formula  symmetry  system  functional  computed energy band gap [eV]  experimental value
Na2ClF  P4/mmm  -  PBE0@PBE  7.8  -
ZnIn2O4  Pnma  +1.2% uniaxial strain along [100]  DFT-LDA  0.6  -
CdV2P2  P4mm  at 10 GPa  DFT (PBEsol)  0.0  -
Mo2ZrHfO8  C222  -  HSEsol  0.0  -
BST 50/50  I4mm  +2% uniaxial strain along [100]  DFT (PBEsol)  1.8  Ba0.5Sr0.5TiO3 (alloy, Pm-3m): optical gap 3.2 eV (film, spin-coated at 8000 rpm on Si(100), annealed 850 C, reflectance Tauc plot)
NiCu2  I4/mmm  -  DFT (PBEsol)  0.0  -
Ca2Rb2AsSb  P4mm  +1.5% biaxial strain in the (001) plane, other dimensions held  HSE06@PBE  2.0  -
Mg6N2PSb  P4/mmm  -3.6% uniaxial strain along [110]  DFT (PBEsol)  1.0  -